Simulation summary

Substitutional silicon on the carbon site (Si_{C}) (next to 3 Ta and 3 Zr) in TaZr2C2N (P3m1, no. 156) (1 of 8 replaced) was studied in SCAN, where its density of states within about 0.4 eV of the Fermi energy equals 0.233 states/eV per atom.
A neutral argon interstitial defect (Ar_{i}) in ScSb (P63/mmc, no. 194) (32-atom simulation cell) was studied in DFT-PBEsol, where its density of states within about 0.4 eV of the Fermi energy equals 0.275 states/eV per atom.
Cu3MgSr2As4 (P-4m2, no. 115) was studied in DFT-HSE06, where its density of states within about 0.4 eV of the Fermi energy equals 0.097 states/eV per atom.
Within PBEsol+U, SnFe2Ba3O9 (P4/mmm, no. 123) is found to have a density of states within about 0.4 eV of the Fermi energy of 0.453 states/eV per atom, a spin polarization P close to the Fermi level of 13.87 % and a maximum spin magnetic moment on a single atom of 4.011 μB.
Substitutional gallium on the indium site (Ga_{In}) (next to 2 In, 6 La and 4 Rh) in In3Rh2La2 (C2/m, no. 12) (8.33% Ga substitution) was studied in DFT-PBEsol, where its density of states within about 0.4 eV of the Fermi energy equals 0.638 states/eV per atom.
Within HISS, a neutral platinum-site vacancy (V_{Pt}) in Al2Cu2PtIrTi2 (P-4m2, no. 115) (32-atom simulation cell) is found to have a density of states within about 0.4 eV of the Fermi energy of 0.400 states/eV per atom.
Within DFT-PBEsol, substitutional hafnium on the zirconium site (Hf_{Zr}) (12-fold site) in Cu4Zr3Si4 (C2/m, no. 12) (1 of 9 replaced) is found to have a density of states within about 0.4 eV of the Fermi energy of 0.418 states/eV per atom.
Within r²SCAN+SOC, AlAg2 (P4/nmm, no. 129) (remark: doubtful) is found to have a density of states within about 0.4 eV of the Fermi energy of 0.351 states/eV per atom.
NiFe5Hf6 (Immm, no. 71) was studied in DFT-r2SCAN, where its density of states within about 0.4 eV of the Fermi energy equals 0.564 states/eV per atom, its shear modulus (VRH average) equals 79.93 GPa, its Hill Young's modulus EH equals 208.5 GPa, its Poisson's ratio νH in the Hill approximation equals 0.304, its polycrystalline longitudinal elastic wave velocity vl equals 4.726 km/s and its isotropic aggregate VS equals 2.506 km/s.
Substitutional bismuth on the selenium site (Bi_{Se}) (site 9 of 9) in MoTa4SSe9 (Cm, no. 8) (1 of 27 replaced) was studied in HSE12, where its density of states within about 0.4 eV of the Fermi energy equals 0.517 states/eV per atom.
Within DFT-PBEsol, neutral antisite platinum on the rhodium sublattice (Pt_{Rh}) in Rh2PtCdO6 (Cmmm, no. 65) (30-atom simulation cell) is found to have a density of states within about 0.4 eV of the Fermi energy of 0.553 states/eV per atom.
Al substituting for Pt in Zr4PtAg (P4/mmm) (1 in 4) was studied in DFT-PBEsol, where its density of states within about 0.4 eV of the Fermi energy equals 0.733 states/eV per atom.
Substitutional silver on the magnesium site (Ag_{Mg}) (11-fold site) in Sn2Pt2Mg3 (P63/mmc, no. 194) (1 of 18 replaced) was studied in DFT-PBEsol, where its density of states within about 0.4 eV of the Fermi energy equals 0.311 states/eV per atom.
Within HSE12, substitutional bismuth on the tin site (Bi_{Sn}) in SnTe2 (P63mc, no. 186) (1 of 8 replaced) is found to have a density of states within about 0.4 eV of the Fermi energy of 0.362 states/eV per atom.
A neutral nitrogen-site vacancy (V_{N}) (next to 3 Hf and 3 Y) in Hf2Y2N3 (C2/m, no. 12) (35-atom simulation cell) was studied in DFT-r2SCAN, where its density of states within about 0.4 eV of the Fermi energy equals 0.397 states/eV per atom.
Neutral antisite indium on the bismuth sublattice (In_{Bi}) in BiIn2Ca (P4/mmm, no. 123) (32-atom simulation cell) was studied in vdW-DF3-opt2, where its density of states within about 0.4 eV of the Fermi energy equals 0.467 states/eV per atom.
Within DFT-PBEsol, GaAl5Sr (P4mm, no. 99) is found to have a density of states within about 0.4 eV of the Fermi energy of 0.316 states/eV per atom.
A neutral Ti vacancy in TiSi3TaC5 (P3m1) (40-atom cell) was studied in DFT-HSE06, where its density of states within about 0.4 eV of the Fermi energy equals 0.151 states/eV per atom.
Substitutional chromium on the nickel site (Cr_{Ni}) in δ-Ni2Al3 (1 of 12 replaced) was studied in DFT-HSE06, where its density of states within about 0.4 eV of the Fermi energy equals 0.222 states/eV per atom, its spin polarization P close to the Fermi level equals -0.62 %, its cell spin magnetic moment equals 3.884 μB and its maximum spin magnetic moment on a single atom equals 3.440 μB.
Substitutional molybdenum on the titanium site (Mo_{Ti}) in Al3Ni2Ru2Ti (Cm, no. 8) (1 of 4 replaced) was studied in HISS, where its density of states within about 0.4 eV of the Fermi energy equals 0.296 states/eV per atom.
Within DFT-r2SCAN, substitutional silicon on the vanadium site (Si_{V}) in B2 RuV (1 of 16 replaced) is found to have a density of states within about 0.4 eV of the Fermi energy of 1.331 states/eV per atom.
Substitutional zinc on the palladium site (Zn_{Pd}) in Sn2Cu2Pd (P-6m2, no. 187) (1 of 6 replaced) was studied in HISS, where its density of states within about 0.4 eV of the Fermi energy equals 0.261 states/eV per atom.
Within DFT-PBEsol, a neutral oxygen interstitial defect (O_{i}) in TaCs2Br6 (Fm-3m, no. 225) (36-atom simulation cell) is found to have a density of states within about 0.4 eV of the Fermi energy of 0.580 states/eV per atom.
Within HSE03, substitutional iodine on the tellurium site (I_{Te}) (site 2 of 5) in Pt4S3Te5 (P3m1, no. 156) (1 of 20 replaced) is found to have a density of states within about 0.4 eV of the Fermi energy of 0.280 states/eV per atom.
Within r²SCAN+D3(BJ), a substitutional aluminum impurity (Al_{Ru}) in Ru (1 of 36 replaced) is found to have a density of states within about 0.4 eV of the Fermi energy of 0.798 states/eV per atom.
Within DFT-r2SCAN, InAg2AuCa4 (R-3m, no. 166) is found to have a density of states within about 0.4 eV of the Fermi energy of 0.535 states/eV per atom.
La5Ge2Te (Fmmm, no. 69) was studied in MS1, where its density of states within about 0.4 eV of the Fermi energy equals 1.069 states/eV per atom.
Within HSEsol, a neutral nitrogen interstitial defect (N_{i}) in Y3Ca5S8 (R-3m, no. 166) (32-atom simulation cell) is found to have a density of states within about 0.4 eV of the Fermi energy of 0.164 states/eV per atom.
Within DFT (LDA), RuCoAg2 (P-3m1) is found to have a density of states within about 0.4 eV of the Fermi energy of 1.069 states/eV per atom, a spin polarization P close to the Fermi level of -21.41 % and a maximum spin magnetic moment on a single atom of 1.731 μB.
TaMo3Se8 (Pmm2) was studied in r²SCAN+D3(BJ), where its density of states within about 0.4 eV of the Fermi energy equals 0.297 states/eV per atom.
Within DFT-PBEsol, substitutional zinc on the gold site (Zn_{Au}) in AuNaGe (Imm2, no. 44) (1 of 8 replaced) is found to have a density of states within about 0.4 eV of the Fermi energy of 0.248 states/eV per atom.
A neutral platinum-site vacancy (V_{Pt}) (site 2 of 4) in Pt7MgCa2P3 (I-4m2, no. 119) (26-atom simulation cell) was studied in MS-B86bl, where its density of states within about 0.4 eV of the Fermi energy equals 0.332 states/eV per atom.